2H-MoTe2 (P63/mmc), holes / r2SCAN + spin-orbit coupling (remark: The undoped crystal's own electrons and holes change the coefficient by 10 μV/K or more up to 10¹⁹ per cm³ at 900 K, and the second set's often at heavier doping and lower temperature too. Those values, of which some even have their sign reversed, hang on the gap, and on giving electrons and holes the same relaxation time. r2SCAN usually makes a gap too narrow. HSE06 gives these bands a gap of 1.15 eV) / S at carrier concentration 1e+18 cm⁻³ and T = 300 K: 593 μV/K / S at carrier concentration 1e+19 cm⁻³ and T = 300 K: 397 μV/K / S at carrier concentration 1e+20 cm⁻³ and T = 300 K: 210 μV/K / S at carrier concentration 1e+21 cm⁻³ and T = 300 K: 61 μV/K